vacuum-separated ZrO2 (100) slab containing 6 cation planes and constructed from the non-centrosymmetric orthorhombic structure (space group Pca2_1), polar axis c, with 1 HCl taken up on each face per 26 Å² cell / r²SCAN+rVV10 (remark: not checked against measurements) / average bond length of 2-fold coordinated surface Cl: 2.61 Å / mean Bader charge of 2-coordinate chlorine at the surface: -0.65 e / average bond length of 2-fold coordinated surface O: 1.98 Å / mean Bader charge of 2-coordinate oxygen at the surface: -1.22 e / average bond length of 3-fold coordinated surface O: 2.13 Å / mean Bader charge of 3-coordinate oxygen at the surface: -1.33 e